Simulation summary

RPBE//rev-vdW-DF2 predicts that the dissociation of adsorbed CHCCCH into 2 adsorbed CHC on Si-terminated IrSi(011) (lattice parameters b < a < c) (remark: not checked against measurements) has a reaction energy for separately adsorbed reactants and products of 0.63 eV.
r²SCAN+rVV10 predicts that the reaction MoCl5 → MoCl4* + Cl* at a full inhibitor layer of methanethiol (bound by MeSH → CH3S* + ½ H2; 7.8 per nm²) on clean molybdenum (110) surface (slab cell with a surface area of 1.54 nm²) (remark: not checked against measurements; a product has no bond to the surface, and might desorb) has a final-state energy with products adsorbed, relative to reactants at infinite separation of -1.64 eV.
rev-vdW-DF2 predicts that the dissociation of adsorbed SiH3OCH3 into adsorbed CH3O and SiH3 on the Si-terminated NbSi2(10-12) surface (remark: not checked against measurements) has a reaction energy for separately adsorbed reactants and products of -0.50 eV.
RPBE//r²SCAN+rVV10 gives the reaction Si2Cl6 → Si(SiCl3)Cl2* + Cl* on bare TiN(100) (1.16 nm² cell) (remark: not checked against measurements; the product is barely a minimum) a final-state energy with products adsorbed, relative to reactants at infinite separation of -0.26 eV.
r²SCAN+rVV10 predicts that the reaction SiH2Cl* → SiH2* + Cl* (decomposition of an adsorbed fragment; the group's Cl moves to a surface Si atom that is three or more bonds from its site, and its Si atom bonds to a surface Si atom that is two bonds from its site) at the two atoms of one dimer (Si-SiH2Cl and Si-Cl) on otherwise clean silicon (001) surface with 2×1 periodicity and a single phosphorus atom immediately below the reaction site (lateral cell area of 2.36 nm²) (remark: not checked against measurements; a state with two lone dangling bonds may have a lower, spin-polarized form; its electronic state is in doubt) has an energy change of the reaction of -0.88 eV.
ωB97M-V//r²SCAN+rVV10 gives the reaction O-H* + Hf(OtBu)4 → O-Hf(OtBu)3* + tBuOH (Hf(OtBu)4 = tetrakis(tert-butoxo)hafnium) at a full inhibitor layer of aniline (bound by aniline + OH* → C6H6N* + H2O; 4.2 per nm²), less one molecule per cell, on a-HfO2 (6.7 OH/nm²) (slab cell with a surface area of 1.19 nm²) (remark: not checked against measurements; a surface atom is drawn up, over an unknown barrier; one patch of a glass that a learned potential made) a final-state energy with products adsorbed, relative to reactants at infinite separation of -0.13 eV and an overall energy change of reaction from isolated reactants to isolated products of 0.67 eV.
rev-vdW-DF2//r²SCAN+rVV10 gives the reaction GeH3* → GeH2* + H* (decomposition of an adsorbed fragment; the group's H moves to a surface Ge atom that is three or more bonds from its site, and its Ge atom bonds to a surface Ge atom that is two bonds from its site) at the two atoms of one dimer (Ge-GeH3 and Ge-H) on otherwise adsorbate-free Si(001)-(2×1) capped by one monolayer of Ge (lateral cell area of 2.36 nm²) (remark: not checked against measurements; a state with two lone dangling bonds may have a lower, spin-polarized form) an energy change of the reaction of 0.26 eV.
HSE06-D3(BJ)//r²SCAN+rVV10 gives the reaction O-H* + Mo(MeCp)(CO)2(NO) → O-Mo(CO)2(NO)* + MeCpH (Mo(MeCp)(CO)2(NO) = dicarbonyl(methylcyclopentadienyl)(nitrosyl)molybdenum) on a-SiO2 (4.1 OH/nm²) (slab cell with a surface area of 1.45 nm²) (remark: not checked against measurements; one patch of a glass that a learned potential made; the slab has a lower form) a final-state energy with products adsorbed, relative to reactants at infinite separation of -0.39 eV, an overall energy change of reaction from isolated reactants to isolated products of 0.55 eV and a by-product desorption energy of 0.94 eV.
r²SCAN+rVV10 predicts that the reaction Ru(tmm)(CO)3 → Ru(tmm)(CO)2* + CO* (Ru(tmm)(CO)3 = tricarbonyl(trimethylenemethane)ruthenium) on (2×2) oxygen-covered Ru(0001) surface (¼ ML in threefold hcp sites) (slab cell with a surface area of 1.01 nm²) (remark: not checked against measurements) has a final-state energy with products adsorbed, relative to reactants at infinite separation of -3.43 eV.
RPBE//rev-vdW-DF2 gives NH2 dissociation to NH + H on Rh(111) with 7.9 preadsorbed NH per nm² (lateral cell area: 1.01 nm²) (remark: not checked against measurements; the layer rearranges into a higher form than its reference, and a lower one may exist) a reaction energy for separately adsorbed reactants and products of 0.80 eV.
optB88-vdW//r²SCAN+rVV10 gives the reaction [C4H10O3Si]H* + HfCl4 → [C4H10O3Si]HfCl3* + HCl at a full inhibitor layer of butyltrihydroxysilane (bound by Si(nBu)(OH)3 + NH2* → SiC4H11O3* + NH3; 3.4 per nm²) on amorphous Si3N4 film surface with NH2 and NH site densities of 4.3 and 4.3 nm⁻², respectively (slab cell with a surface area of 1.16 nm²) (remark: not checked against measurements; its edge-sharing tetrahedra may be unusually reactive; one patch of a glass that a learned potential made; the slab has a lower form) an overall energy change of reaction from isolated reactants to isolated products of -0.59 eV.
r²SCAN+rVV10//rev-vdW-DF2 gives the reaction Al(Me-amd)(CH3)2* → Al(Me-amd)(CH3)* + CH3* on Al-terminated θ-CuAl2(001) (Me-amd: N,N'-dimethylacetamidinate) (remark: this method puts whole depositions too far uphill) a reaction energy for separately adsorbed reactants and products of 0.08 eV.
r²SCAN+rVV10//rev-vdW-DF2 gives CH3NH2(a) → CH3NH(a) + H(a) on the Si-terminated (111) face of CoSi2 (remark: not checked against measurements) a reaction energy for separately adsorbed reactants and products of -0.38 eV.
rev-vdW-DF2//r²SCAN+rVV10 gives the reaction O-H* + HfCpCl3 → O-Hf(C5H5)Cl2* + HCl (HfCpCl3 = trichloro(cyclopentadienyl)hafnium) on hydroxylated monoclinic ZrO2(-111) facet bearing 4.5 bridging OH groups per square nanometer (slab cell with a surface area of 1.33 nm²) (remark: not checked against measurements) an overall energy change of reaction from isolated reactants to isolated products of -1.36 eV.
rev-vdW-DF2 predicts that the H-transfer step from adsorbed NH3 to the Cu(111) surface, NH3* → NH2* + H* (remark: not checked against measurements) has a reaction energy for separately adsorbed reactants and products of 0.54 eV.
rev-vdW-DF2 gives CH3C(CH2)N* dissociation into CH3CN* and CH2* on the Ni/Si-terminated NiSi(111) surface (remark: not checked against measurements) a reaction energy for separately adsorbed reactants and products of 0.09 eV.
r²SCAN+rVV10 predicts that the etch step (*Ge)2SiCl2 → the surface without it + SiCl2(g) (SiCl2 leaving; once the site has reacted with 1 Cl2; Ge in place of two of the site's Si neighbours) on mono-Cl-terminated Si(100)-(2×1) (one Cl bonded to each dimer atom) (A = 1.18 nm² per surface cell) (remark: this method missed its lab check on desorption; includes the strain of a crowded layer) has a reaction energy including product desorption of 1.23 eV and an E_des of the gaseous product of 0.32 eV.
r²SCAN+rVV10//rev-vdW-DF2 gives Al(C2H5)3F(a) → Al(C2H5)3(a) + F(a) on the Al-terminated (110) face of Al3Ta (remark: this method puts whole depositions too far uphill) a reaction energy for separately adsorbed reactants and products of 0.00 eV.
optB88-vdW//r²SCAN+rVV10 gives the reaction Ti(NMe2)4 → Ti(NMe2)3* + NMe2* (Ti(NMe2)4 = tetrakis(dimethylamido)titanium) on clean tungsten (110) surface (slab cell with a surface area of 1.13 nm²) (remark: not checked against measurements) a final-state energy with products adsorbed, relative to reactants at infinite separation of -2.91 eV.
rev-vdW-DF2 predicts that the reaction SiCl3OCH(CH2N(CH3)2)(CH3)* → SiCl2OCH(CH2N(CH3)2)(CH3)* + Cl* on Ni-terminated δ-Ni2Si(100) (axes b < a < c) (remark: not checked against measurements) has a reaction energy for separately adsorbed reactants and products of -1.41 eV.
RPBE//rev-vdW-DF2 gives the reaction CH3CH2CHCH2* → CH3CHCHCH2* + H* on Ir(111) (remark: not checked against measurements) a reaction energy for separately adsorbed reactants and products of -0.18 eV.
r²SCAN+rVV10 gives the reaction Si-CH3 + HF → Si-F + CH4 of one molecule with one Si-CH3 bond in hydrogenated amorphous silicon carbonitride (SiCN:H) with 39% H (modelled as Si36N22C28H54) (at one 1.86 Å bond picked as typical, with the attacked Si bonded to 3 N and 1 C, and the leaving C to 3 H and 1 Si at angles of 109°, 112° and 113° to the bond) (remark: this method missed its lab check on reaction energies; the glass is a bond-switching model) a net reaction energy (zero at infinitely separated molecule and glass, byproduct evolved as free gas, exothermic negative) of -1.68 eV.
rev-vdW-DF2 gives N(CH3)2* + SiCl3* formation from SiCl3N(CH3)2* on the (210) plane of TiSi with a terminating Si layer (unit cell edges b < c < a) (remark: not checked against measurements) a reaction energy for separately adsorbed reactants and products of -1.00 eV.
optB88-vdW//rev-vdW-DF2 predicts that the reaction Mo(OH)* → Mo* + OH* on Si-terminated hexagonal MoSi2(10-11) (remark: this method puts whole depositions too far uphill) has a reaction energy for separately adsorbed reactants and products of 0.27 eV.